SbO$_{2}$F (P2$_{1}$/c, monoclinic) by hybrid DFT (HSE06) -> calculated minimum direct band gap 3.32 eV
monoclinic AlVSi2O8 (C2, monoclinic) by r2SCAN+U -> calculated minimum direct band gap 2.57 eV